Calculated properties

HSE06 gives LaAsO3 (R3m, no. 160) a calculated band gap of 5.3 eV.
r²SCAN gives Nb5Fe (P4/mmm) (+1.6% biaxial strain in the (001) plane) a calculated band gap of 0.0 eV.
HSE06 gives CdZn2S2Se (C222) (+1.5% biaxial strain in the (001) plane) a calculated band gap of 1.7 eV.
WC predicts that TiIn2F6 (C2/m, no. 12) has a calculated band gap of 1.5 eV.
HSE06 predicts that Cu2BiAlOSe3 (P1) has a calculated band gap of 1.4 eV.
HSE06 predicts that BaCoCuP2 (I-4m2) has a calculated band gap of 0.0 eV.
HSE06 predicts that ordered In0.5Ga0.5Se (Pmn2_1, no. 31) has a calculated band gap of 1.3 eV.
r²SCAN+rVV10 gives Cr3Sr2As2O2 (I-4m2, no. 119) (P = 4 GPa) a calculated band gap of 0.0 eV.
HISS+SOC gives PtNiAgAl3 (P4mm) a calculated band gap of 0.0 eV.
PBE0 gives InB2N2P (I-4m2) a calculated band gap of 1.7 eV.
HSE06 gives famatinite Cu3SbS4 (uniaxially strained by +2% along [100], zero transverse strain) (remark: doubtful) a calculated band gap of 0.8 eV. Measurements on unstrained Cu3SbS4 (famatinite, I-42m) find a band gap of 0.74 eV (298 K).
HSE06 predicts that Ir3Cu3V2 (P-6m2, no. 187) has a calculated band gap of 0.0 eV.